Simulation summary

formula, case, functional, remark, result
amorphous InGaZnO_x (In/Ga/Zn molar ratio 2/2/1), "O atom (bonded to 2 Ga and 1 Zn at 1.83 to 1.93 Å), melt-quench model no. 2, without defects", HSE06 on r2SCAN geometries, such values missed their lab check; a learned potential made the glass, quadrupole coupling C_Q of ¹⁷O 5.43 MHz
amorphous InGaZnO4 (cooled at 270 K/ps), "O atom (bonded to 2 In and 1 Ga at 1.83 to 2.30 Å), defect-free, quenched sample 4", HSE06 on r2SCAN geometries, such values missed their lab check; a learned potential made the glass, quadrupole coupling C_Q of ¹⁷O 5.62 MHz
amorphous InGaZnO_x (In/Ga/Zn molar ratio 3/1/2), "O atom (bonded to 2 In and 2 Zn; 3.69 Å from the defect) at an O vacancy (charge +2; the missing O was bonded to 2 In, 1 Ga and 1 Zn; nearest metals In at 2.1 Å, In at 2.3 Å, Ga at 2.4 Å, Zn at 2.9 Å and Ga at 3.3 Å)", r2SCAN, such values missed their lab check; a learned potential made the glass; includes a lasting rearrangement of the glass, quadrupole coupling C_Q of ¹⁷O 2.26 MHz; field-gradient asymmetry η 0.38
amorphous InGaZnO_x (In/Ga/Zn molar ratio 1/3/2), "O atom (bonded to 1 In, 1 Ga and 1 Zn; 2.85 Å from the defect) at an O vacancy holding two H (charge 0; as two H on metals; the missing O was bonded to 2 Ga and 1 Zn; nearest metals Ga at 1.7 Å, Zn at 2.0 Å, Ga at 2.0 Å, Ga at 3.1 Å and In at 3.4 Å)", HSE06 on r2SCAN geometries, such values missed their lab check; a learned potential made the glass, quadrupole coupling C_Q of ¹⁷O 4.25 MHz
amorphous InGaZnO_x (In/Ga/Zn molar ratio 5/1/3), "O atom (bonded to 2 In and 2 Zn; 2.34 Å from the defect) at interstitial H (charge -1; as H on metal; nearest metals In at 1.8 Å, Zn at 1.9 Å, In at 2.3 Å, Ga at 2.5 Å and Zn at 3.4 Å)", r2SCAN, such values missed their lab check; a learned potential made the glass; usually not the lowest form at this charge, quadrupole coupling C_Q of ¹⁷O 2.56 MHz; field-gradient asymmetry η 0.45
amorphous gallium zinc oxide with an atomic Ga:Zn ratio of 1:1, "O atom (bonded to 2 Ga and 1 Zn at 1.81 to 2.16 Å), melt-quench model no. 1, without defects", HSE06 on r2SCAN geometries, such values missed their lab check; a learned potential made the glass, quadrupole coupling C_Q of ¹⁷O 4.87 MHz
amorphous In2O3 (a-In2O3), "O atom (bonded to 4 In; 3.58 Å from the defect) at an O vacancy (charge +2; the missing O was bonded to 4 In; nearest metals In at 2.0 Å, In at 2.4 Å, In at 2.5 Å, In at 2.7 Å and In at 3.2 Å)", LAK on r2SCAN geometries, "such values missed their lab check; a learned potential made the glass; includes a lasting rearrangement of the glass; the sign means little, as η is near 1", quadrupole coupling C_Q of ¹⁷O -2.34 MHz